Q: What does ωB97M-V//ωB97X-D3(BJ) give for the gas-phase dissociation Ru(cod) → Ru + cod (cod: 1,5-cyclooctadiene) (remark: not checked against measurements; an atom's spin-orbit lowering may be too small)?
A: The bond dissociation energy at 0 K is 2.89 eV.

Task: estimate the B2GP-PLYP-D3(BJ)//ωB97X-D3(BJ) result for the gas-phase dissociation AlMe2(OMe) → AlMe(OMe) + CH3 (remark: not checked against measurements).
Answer: bond dissociation energy at 0 K 3.43 eV

Task: estimate the CCSD(T)//ωB97X-D3(BJ) result for gas-phase PH$_{2}$F fragmenting into PH$_{2}$ and atomic fluorine (remark: not checked against measurements).
Answer: bond dissociation energy at 0 K 4.71 eV

Task: estimate the CCSD(T)//ωB97X-D3(BJ) result for the unimolecular gas-phase decomposition of InH$_{2}$(NH$_{3}$) to InH$_{2}$ + NH$_{3}$ (remark: not checked against measurements).
Answer: bond dissociation energy at 0 K 0.59 eV

Q: What does PBE0-D3(BJ)//ωB97X-D3(BJ) give for gas-phase SiHFI fragmenting into SiHF and atomic iodine (remark: not checked against measurements)?
A: The bond dissociation energy at 0 K is 2.15 eV.

Task: estimate the PBE0-D3(BJ)//ωB97X-D3(BJ) result for the gas-phase dissociation RuMeCl → RuCl + CH3 (remark: not checked against measurements; a ground state's spin is unsure).
Answer: bond dissociation energy at 0 K 2.23 eV

Q: What does r²SCAN-D4//ωB97X-D3(BJ) give for the gas-phase dissociation SiH(NH2)3 → SiH(NH2)2 + NH2 (remark: not checked against measurements)?
A: The bond dissociation energy at 0 K is 4.42 eV.

Q: What does B2GP-PLYP-D3(BJ)//ωB97X-D3(BJ) give for the gas-phase dissociation TiCp(OMe)3 → TiCp(OMe)2 + OCH3 (remark: not checked against measurements)?
A: The bond dissociation energy at 0 K is 3.75 eV.

Q: What does CCSD(T)//ωB97X-D3(BJ) give for the gas-phase dissociation AlMe(NHMe) → AlMe + NHMe (remark: not checked against measurements)?
A: The bond dissociation energy at 0 K is 2.65 eV.

Q: What does PBE0-D3(BJ)//ωB97X-D3(BJ) give for the gas-phase dissociation MoClBr3 → MoClBr2 + Br (remark: not checked against measurements)?
A: The bond dissociation energy at 0 K is 2.88 eV.

Task: estimate the r²SCAN-D4//ωB97X-D3(BJ) result for the gas-phase dissociation Si(NH2)(NMe2)3 → Si(NH2)(NMe2)2 + NMe2 (remark: not checked against measurements).
Answer: bond dissociation energy at 0 K 3.83 eV

Task: estimate the r²SCAN-D4//ωB97X-D3(BJ) result for the gas-phase dissociation TiCp2 → TiCp + Cp (remark: not checked against measurements; a ground state's spin is unsure).
Answer: bond dissociation energy at 0 K 4.68 eV